Calculated properties

r²SCAN+rVV10 and r²SCAN gives Cd3ZnSe4 [P-43m] a largest shear thickness coupling k2 of 1.6 %, a largest clamped film e31f of 0.21 C/m² and a largest harvesting figure of 0.5 GPa.

r²SCAN+rVV10 gives Sn₃BaS₆ [P2₁/m, monoclinic] a rms displacement along one axis at 298 K (Ba) of 0.106 Å, a rms displacement along one axis at 298 K (Sn) of 0.117 Å and a rms displacement along one axis at 298 K (S) of 0.111 Å.

r²SCAN+U gives Mo₃Ca₂O₈ [P-1, triclinic] (T/K = 600) a lattice thermal conductivity (a) of 3.5 W/(m K), a lattice thermal conductivity (b) of 4.9 W/(m K) and a lattice thermal conductivity (c) of 3.5 W/(m K).

r²SCAN+U gives V₃Sr₄O₁₀ [Immm, orthorhombic] a volume of 12.2 Å³/atom.